When the Sc2Zr2N3(0 0 1) surface (C2/m, No. 12) (5.4 Å slab) is calculated with r²SCAN+SOC, the density of electronic states g(E) within roughly 0.2 eV on either side of the Fermi level is 0.787 states/eV per atom. We ran PBEsol on substitutional Bi on the Sb site in PbSb2O6-type manganese antimonate (16.7% Bi doping) and found that its total spin moment ms of the cell is 14.93 μ_B and its maximum spin magnetic moment on a single atom is 4.213 μ_B. We ran PBEsol on neutral Ti on the Pd site (14-fold site) in Ti3Pd4 (R-3, No. 148) (28-atom simulation cell) and found that its density of electronic states g(E) within roughly 0.4 eV on either side of the Fermi level is 1.147 states/eV per atom. We ran PBEsol on the WVO4(1 0 0) surface (P-42_1m, No. 113) (9.4 Å slab) (remark: doubtful: the cell isn't fully relaxed) and found that its electron work function is 5.2 eV. We ran HSE06 on the Co2Pd2Ni5(1 0 0) surface (C2/m, No. 12) (15.4 Å slab) and found that its magnetic moment per atom is 1.0 μB per atom. When a film with its surfaces parallel to the (110) planes of ThAu2In (thickness ~12 Å, Ag replacing the outermost Au atoms) is calculated with HSEsol, the electron work function is 4.0 eV. When a neutral Sn vacancy (site 2 of 3) in Sn3SbBi3 (P-1) (28-atom cell, from the pure elements) is calculated with r2SCAN, the formation energy is 0.5 eV. When Pd5AuCu2 (I4/mmm, No. 139) is calculated with LDA, the density of electronic states g(E) within roughly 0.4 eV on either side of the Fermi level is 0.929 states/eV per atom. When TaWSe3Te (Imm2, No. 44) is calculated with r²SCAN+rVV10, the density of electronic states g(E) within roughly 0.4 eV on either side of the Fermi level is 0.429 states/eV per atom. When the Mg3Zr4(0 0 1) surface (I4/mmm, No. 139) (16.9 Å slab) is calculated with PBEsol, the density of electronic states g(E) within roughly 0.2 eV on either side of the Fermi level is 1.114 states/eV per atom. When substitutional La on the Sr site in Ba5Sr2Ca5 (C2/m, No. 12) (on 1 of 6 sublattice sites) is calculated with HSE06, the substitution energy is 0.5 eV. We ran r²SCAN+D3(BJ) on a neutral vacant Sb site in In2BiSbTe4 (P2/m, No. 10) (32-atom cell, chemical potentials of the pure elements) (remark: doubtful) and found that its formation energy is -0.3 eV.